We ran DD-PBE0 on HSE06 geometries on C on N's site next to S on N's site in BN (space group F-43m) (charge +1, spin 1/2, about Cs symmetry, nucleus: B with 2 N at 1.52 Å, 1 C at 1.57 Å and 1 S at 1.81 Å, 1.57 Å from the atom with the most spin) and found that its a<sub>iso</sub>(¹¹B) is 16.0 MHz, its A<sub>dip</sub>(¹¹B) (A∥ = A<sub>iso</sub> + 2A_dip) is 5.65 MHz, its C<sub>Q</sub>(¹¹B) is 1.81 MHz and its integrated spin magnetization in the atom's Voronoi volume is 0.043 electrons.